[DFT-HSE06] Ca₃InN₃ (No. 63), (001) surface, 7.5 Å slab: electron affinity = 2.9 eV
[DFT-HSE06] chalcopyrite MgSiAs₂: shear modulus (Hill average) = 32.58 GPa, Young's modulus (Hill average) = 84.07 GPa, elastic constant C11 = 107.6 GPa, elastic constant C12 = 46.84 GPa, elastic constant C13 = 54.86 GPa, elastic constant C33 = 77.94 GPa
[DFT (LDA)] AgIn₅S₄Se₄ (No. 111), S_{Se}⁰ defect, 28-atom host supercell, chemical potentials taken from the elemental phases (remark: doubtful: it includes the strain energy of another functional's geometry): formation energy = -0.2 eV
[DFT-HSE06] Ca₃LaGe₂ (No. 26), (110) surface, 4.2 Å slab (remark: doubtful: it includes the strain energy of another functional's geometry): surface energy = 0.7 J/m2
[DFT-PBEsol] Sc₆RuIr₄ (No. 71): formation energy = -0.8 eV/atom
[DFT-r2SCAN] La₄PoTe₃ (No. 221): transverse speed of sound in a polycrystal = 1.803 km/s, elastic Debye temperature = 184.2 K
[DFT-PBEsol] SmOF (No. 62), (001) surface, 6.8 Å slab (remark: doubtful: the gap is so narrow that the bands may be crossed or inverted): calculated band gap = 0.0 eV
[DFT-r2SCAN] Ga₂S₂Se (No. 109), V_{S}⁰ defect, 40-atom host supercell, chemical potentials taken from the elemental phases: formation energy = 2.6 eV
[SevenNet-0 (machine-learned potential)] Au4In7Bi (P-43m), Zn substituting for In (site 1 of 3), 1 in 14: substitution energy = 0.2 eV
[r²SCAN+SOC] Ta₃V₂CN₄ (No. 187), Vac_{C}⁰ defect, 40 atoms/cell: density of states within about 0.4 eV of the Fermi level = 0.342 states/eV per atom
[DFT-PBEsol] Ti₆Bi₂P, (101̄0)-oriented film, ca. 12 Å thick, in the ordered crystal's own setting, outermost Ti sites occupied by Ta: mean distance to the nearest neighbour = 2.569 Å, height between the outermost atoms = 10.94 Å, distance from a replaced site to the nearest atom of the rest of the film = 2.488 Å
[DFT-HSE06] La₂Cr₂C₃ (No. 12), V_{La}⁰ defect, 28 atoms/cell: density of states within about 0.4 eV of the Fermi level = 0.369 states/eV per atom
[rMS-RPBEl] HfTaNb₂S₈, N_{S} defect (next to 2 Nb and 1 Ta) in a sheet, substituted fraction x = 1/24: density of states within about 0.4 eV of the Fermi level = 0.305 states/eV per atom
[r²SCAN+D3(BJ)-ATM] Mg₂CdZn₂O₅ (No. 5), V_{Mg}⁰ defect, 30 atoms/cell: calculated widest gap near the Fermi level = 1.675 eV, calculated gap between filled and empty levels = 0.000 eV
[DFT-HSE06] Zr₆N₂O (No. 58), V_{N}⁰ defect, 36-atom host supercell, chemical potentials taken from the elemental phases (remark: doubtful: it includes the strain energy of another functional's geometry): formation energy = 3.5 eV
[vdW-DF3-opt1] InGa6Sb7 (P1), neutral Sb vacancy (site 3 of 7), 28-atom cell, from the pure elements (remark: doubtful: it includes the strain energy of another functional's geometry): formation energy = 2.6 eV
[mBEEF] Ca4Mg5Sc (P4/mmm), (110) surface, 10.7 Å film: density of states within about 0.2 eV of the Fermi level = 0.830 states/eV per atom
[BEEF-vdW] In₄GaAsSb₄ (No. 119), (100) surface, 6.7 Å slab: ionization potential = 4.8 eV
[DFT-PBEsol] Ga2Te3 (Cm), neutral Te vacancy (2-fold site), 35-atom cell: mean outward shift of the defect site's first shell of neighbours = -0.529 Å, largest shift of a host atom = 0.689 Å
[DFT-HSE06] MgZn₄S₃Te₂ (No. 160): calculated band gap = 1.3 eV
[mBEEF] Bi2WO6 (Aea2), Mo substituting for W, 1 in 4 (remark: doubtful: it includes the strain energy of another functional's geometry): substitution energy = 0.5 eV
[r²SCAN+D4] CuAg2O (C2/m): density of states within about 0.4 eV of the Fermi level = 0.275 states/eV per atom
[DFT-PBEsol] InAl3Sb4 (R3m), (11-20) surface, 11.1 Å film: ionization potential = 4.8 eV
[MACE-MPA-0+D3(BJ) (machine-learned potential)] SrLaAsS (No. 160) (remark: without LO-TO splitting): highest zone-center phonon = 212 cm-1